DFT results

rev-vdW-DF2 on r2SCAN+rVV10 geometries predicts that one Mo atom on free-standing monolayer 1H-MoS2 with one S vacancy in the upper face (remark: the same calculation in r2SCAN+rVV10 missed its lab check) has an Eb at the lowest-energy site, relative to the free atom (positive = bound) of 4.24 eV, a transition-state energy for penetration relative to the free atom of -0.90 eV, a ΔE_min (ref. adatom on pristine sheet) of -2.53 eV and an energy at the top of the pass-through path measured from the adatom state on the pristine monolayer of 0.81 eV.
LAK on r2SCAN geometries gives a Zn atom (bonded to 4 O; 2.86 Å from the defect) at an O vacancy (charge +2; the missing O was bonded to 1 In and 2 Zn; nearest metals Zn at 2.2 Å, In at 2.6 Å, Zn at 2.9 Å, Zn at 3.2 Å and In at 3.2 Å) in amorphous InGaZnO_x (In/Ga/Zn molar ratio 3/1/2) (remark: such values missed their lab check; a learned potential made the glass) a ⁶⁷Zn quadrupole coupling C_Q (eQV_zz/h) of -21.7 MHz.
RPBE predicts that a ruthenium atom occupying a cobalt lattice site in FeSi-type CoSi (remark: not checked against measurements) has a relaxation volume ΔV_rel of 5.7 Å³, a solute local moment of 0.0 Bohr magnetons, a defect-induced change in total magnetic moment of 0.0 Bohr magnetons, a slope of the defect formation energy versus biaxial strain in the (001) plane (tensile positive) of -89 meV/% and a dE_f/dε (uniaxial stress ∥ [100], tensile ε > 0) of -32 meV/%.
B2GP-PLYP-D3(BJ)//ωB97X-D3(BJ) predicts that dissociative ionization of gas-phase RuFCl₃ by electron impact to give RuCl₃⁺ + F + 2e⁻ (remark: not checked against measurements; a ground state's spin is unsure) has a thermochemical onset at 0 K of 12.59 eV.
PBE0-D3(BJ)//ωB97X-D3(BJ) predicts that the gas-phase dissociative ionization e⁻ + Si(iPr)3 → Si(iPr)2⁺ + iPr + 2 e⁻ (remark: not checked against measurements) has a thermochemical onset at 0 K of 9.49 eV.
transition-state theory on RPBE//r2SCAN+rVV10 predicts that the reaction Hf(NMe2)3* → Hf(NMe2)2* + NMe2* (further dissociation; following Hf(NMe2)4 → Hf(NMe2)3* + NMe2*; the grafted Hf is bonded to three Ge of the surface) on Ge(100)-p(2×2) with tilted dimers and no adsorbates (1.28 nm² cell) (remark: not checked against measurements) has a log10 of the rate constant in s⁻¹ from an intermediate at 100 °C of -19.7, a log10 of the rate constant in s⁻¹ from an intermediate at 200 °C of -13.0, a log10 of the rate constant in s⁻¹ from an intermediate at 300 °C of -8.7 and a log10 of the rate constant in s⁻¹ from an intermediate at 400 °C of -5.7.
ωB97M-V//r2SCAN+rVV10 gives SiCl₄ adsorbed on the clean adatom–rest-atom reconstructed Si(111)-(2×2) surface (coverage 0.65 per nm², reacted: split into SiCl3 (on Si) and Cl (on Si), 1 Si-Cl bond opened) (remark: the same calculation in r2SCAN+rVV10 missed its lab check; other products may be lower) an adsorption energy with surface reaction, referenced to the gas-phase molecule (exothermic negative) of -2.65 eV.
r2SCAN+rVV10 gives a surface Co atom (bonded to 9 Co, and to O of the adsorbate; 0.1 Å above the adsorbate-free surface's top heavy atom; one of 2 alike) beside intact adsorbed acetylacetone (enol) on bare Co(0001) surface (coverage 1.19 per nm²) a lower end of the Co–Co bond-length range of 2.42 Å, a maximum Co–Co bond length of 2.54 Å and a r(Co_surf–O_ads) of 2.12 Å.
transition-state theory on HSE06-D3(BJ)//r2SCAN+rVV10 predicts that the reaction H2(g) + CH3* → H* + CH4(g) (exchange with a surface group; the molecule's H atom bonds to the surface group's C atom, and the rest of the molecule stays on the surface) at a surface Ga atom on otherwise clean GaAs(001)-c(4×4)α (a neighbouring As bears H, the dimer is the middle one of its block, 1.28 nm² cell) (remark: not checked against measurements) has a log10 r (r in s⁻¹ per free site), from the gas phase at 1 Torr and 400 °C of -9.3, a log10 r (r in s⁻¹ per free site), from the gas phase at 1 Torr and 550 °C of -6.7 and a log10 r (r in s⁻¹ per free site), from the gas phase at 1 Torr and 700 °C of -5.0.
rev-vdW-DF2 predicts that the reaction 2 Al(CH3CH(CH2)CH3)3(g) + IrCp(CO)2(g) → IrAl(s) + AlCp(g) + 6 CH3C(CH2)CH3(g) + 2 CO(g) + 3 H2(g) (remark: this method missed its lab check, putting depositions too far uphill) has a ΔE_rxn (electronic) of 4.19 eV, a ΔrG at 200 °C, pi = 1 bar for every gas of -3.04 eV, a ΔrG at 300 °C, pi = 1 bar for every gas of -4.34 eV and a ΔrG at 400 °C, pi = 1 bar for every gas of -5.64 eV.
transition-state theory on r2SCAN+rVV10 gives the reaction MoOCl4 → MoOCl3* + Cl* on pristine Ta(110) (1.23 nm² cell, gas at 10 Pa) (remark: this method missed its lab check on sticking probabilities; a lower, reacted state exists; an upper limit; no saddle was found) a log10 of the reactive sticking probability at 250 °C of 0.0.
hybrid DFT (HSE06) predicts that near-interface regular Ga–O bond, a-HfO₂ on a-InGaZnO₄ (1.4 Å into the amorphous InGaZnO4 from interface 1, total charge 0, reaction: among the atoms of Ga-O + HF, a step that breaks Ga-O, In-O, In-O, In-O, In-F, In-O, In-O, Zn-O, Zn-O, O-Hf, O-Hf and Hf-O and forms Ga-F, Ga-O, Ga-O, Ga-O, In-O, In-O, In-O, In-O, Zn-O, O-Hf, Hf-O, Hf-O and Hf-H) (remark: one path at one site in one model; may include a change elsewhere in the stack; not checked against measurements) has an energy of the initial state with respect to the neutral site plus free HF of -0.80 eV and a relative energy of the final state (zero: separated neutral site and HF gas molecule) of 0.33 eV.
r2SCAN + spin-orbit coupling + Boltzmann transport with a constant mean free path gives La₂Ni₃ (Cmce, No. 64) (r2SCAN structure, axes a < c < b) (remark: not checked against measurements) a relative resistivity change in a transverse magnetic field (orbital effect, averaged over three axes, B times mean free path of 100 T nm) of 2.3 %, a relative resistivity change in a transverse magnetic field (orbital effect, averaged over three axes, B times mean free path of 1000 T nm) of 63 %, a relative resistivity change from orbital motion in a longitudinal magnetic field, averaged over three axes at Bℓ = 100 T nm of 0.84 % and a relative resistivity change from orbital motion in a longitudinal magnetic field, averaged over three axes at Bℓ = 1000 T nm of 17 %.
DFT-PBEsol predicts that a substitutional silicon atom in face-centered cubic Ag (remark: this method missed its lab check) has a relaxation volume ΔV_rel of -1.9 Å³, a slope of the defect formation energy versus biaxial strain in the (111) plane (tensile positive) of 16 meV/% and a dE_f/dε (uniaxial stress ∥ [100], tensile ε > 0) of 2 meV/%.
transition-state theory with Eckart tunneling on ωB97M-V//ωB97X-D3(BJ) gives the exchange reaction AlH(CH₃)₂(g) + SiH₂Cl₂(g) → AlH(CH₃)Cl(g) + SiH₂ClCH₃(g) (remark: not checked against measurements) a log10 rate constant (cm3 molecule-1 s-1, 100 °C, high-P limit) of -25.0, a log10 rate constant (cm3 molecule-1 s-1, 200 °C, high-P limit) of -22.9, a log10 rate constant (cm3 molecule-1 s-1, 300 °C, high-P limit) of -21.5 and a log10 rate constant (cm3 molecule-1 s-1, 400 °C, high-P limit) of -20.5.
DFT-PBEsol gives perovskite-structured PbHfO₃ (stress-free, space group R3c, pseudocubic axes a ≤ b ≤ c, single domain at 0 K and fixed strain) (remark: not checked against measurements; the cell is polar, so this may be a frozen ferroelectric's response) a static κ along the a axis of 74.7, a b-axis static k value of 74.7 and a c-axis static dielectric constant of 75.5.